| Crystal | Space group | Case | Method | Remark | Result | observed |
|---|---|---|---|---|---|---|
| MoTi4 | I4/m | - | HSE03 | - | density of states within about 0.2 eV of the Fermi energy 1.213 states/eV per atom | - |
| Ti4CN3 | Cmmm | - | DFT (PBEsol) | - | density of states within about 0.2 eV of the Fermi energy 0.361 states/eV per atom | - |
| Ti3Si2 | P4/mbm | - | BEEF-vdW | - | density of states within about 0.2 eV of the Fermi energy 0.877 states/eV per atom | - |
| PdPtNb2 | P4/mmm | - | HSEsol+SOC | - | density of states within about 0.2 eV of the Fermi energy 0.474 states/eV per atom | - |
| L12-ordered PtFe3 | - | -1.5% isotropic strain within the (111) plane | r2SCAN meta-GGA | - | density of states within about 0.2 eV of the Fermi energy 0.839 states/eV per atom; average Fermi velocity 3.268 10⁵ m/s; degree of spin polarisation around EF -73.06 %; largest atomic spin magnetic moment 3.080 μB; strain energy 0.099 meV atom⁻¹; average in-plane normal stress (+ tensile, − compressive) -1.742 GPa | unstrained PtFe3 (Cu3Au type, Pm-3m): ordered moment = 2.7 μB (for Fe, 4.2 K, atomically ordered) |
| VTiGe2Si2 | F222 | using the TiNbGe2Si2 cell parameters | HSE06 hybrid DFT | - | density of states within about 0.2 eV of the Fermi energy 0.268 states/eV per atom | - |
| CuAgCoTi | F-43m | - | r2SCAN meta-GGA | - | density of states within about 0.2 eV of the Fermi energy 0.554 states/eV per atom; average Fermi velocity 3.744 10⁵ m/s; degree of spin polarisation around EF 31.49 %; largest atomic spin magnetic moment 1.709 μB | - |
| AlCoSi | P2_1/m | - | r2SCAN meta-GGA | - | density of states within about 0.2 eV of the Fermi energy 0.446 states/eV per atom | - |
| Y3InO | Pm-3m | on the lattice of Y3AlO | HSE06 hybrid DFT | - | density of states within about 0.2 eV of the Fermi energy 0.486 states/eV per atom | - |
| Zr2ZnN | R-3m | - | r2SCAN meta-GGA | - | density of states within about 0.2 eV of the Fermi energy 0.463 states/eV per atom; average Fermi velocity 4.006 10⁵ m/s; orientationally averaged unscreened plasma frequency 3.917 eV; in-plane Drude plasma frequency 4.156 eV; Drude plasma energy ħω_p along the c axis 3.389 eV; direction-averaged resistivity scaling figure of merit (ρ0λ) 15.71 10⁻¹⁶ Ω m² | - |
| AgVSi2 | P4/mmm | - | HISS+SOC | - | density of states within about 0.2 eV of the Fermi energy 0.308 states/eV per atom | - |
| PtIrFeV | Pmmm | - | LDA (VWN) | doubtful | density of states within about 0.2 eV of the Fermi energy 0.907 states/eV per atom; average Fermi velocity 2.840 10⁵ m/s; degree of spin polarisation around EF -28.28 %; largest atomic spin magnetic moment 1.936 μB | - |
| TiSe2 | P6_3mc | (0001) in-plane biaxial strain of +1.6%, no out-of-plane cell relaxation | optB88-vdW | - | density of states within about 0.2 eV of the Fermi energy 0.326 states/eV per atom; strain energy 4.783 meV atom⁻¹; average in-plane normal stress (+ tensile, − compressive) 2.117 GPa | - |
| Zr2CN | Pmmn | using the Nb2CN cell parameters | r2SCAN meta-GGA | - | density of states within about 0.2 eV of the Fermi energy 0.180 states/eV per atom | - |
| Au4HfSi | Cmmm | using the HfAu4Ga cell parameters | HSE03 | - | density of states within about 0.2 eV of the Fermi energy 0.175 states/eV per atom | - |
| ZnPd5Hf | P4/mmm | using the NbPd5Zn cell parameters | HSE06 hybrid DFT | - | density of states within about 0.2 eV of the Fermi energy 0.282 states/eV per atom | - |